CoPt₂PdSi₄ (Pm); SevenNet-0 (machine-learned potential); isotropic shear modulus μ (Hill approximation): 35.99 GPa; VRH Young's modulus: 100.2 GPa; Poisson's ratio (Voigt–Reuss–Hill average): 0.393; isotropic aggregate VP: 4.598 km s⁻¹; S-wave velocity of the polycrystalline material: 1.932 km s⁻¹; θD from the mean sound velocity: 267.5 K
Zn₂RuPt (P4/mmm), at 2 GPa; LDA; density of states within about 0.2 eV of the Fermi energy: 0.844 states/eV per atom
PbSiGe2 (R3m); LAK; calculated Eg: 0.0 eV
Hf₃Nb₃CN₅ (P4mm); rev-vdW-DF2; calculated Eg: 0.0 eV
HfZrN₂ (P4/nmm), -3.6% (110) biaxial strain; PBEsol; density of states within about 0.4 eV of the Fermi energy: 0.285 states/eV per atom; E(ε) − E(0): 71.93 meV per atom; average in-plane normal stress (+ tensile, − compressive): -30.55 GPa
CoNi (R3̄m); LDA; magnetization M: 1.1 Bohr magnetons per atom [experiment: Co0.5Ni0.5 (alloy, fcc, Fm-3m): saturation moment per atom 1.173 μB (298 K)]
NaBiTi₂O₆ (I4̄2m); LDA (remark: doubtful: it includes the strain energy of another functional's geometry); enthalpy of formation: -2.7 eV/atom
SnGeO₄ (I4₁/a); PBEsol; average volume per atom: 10 A^3/atom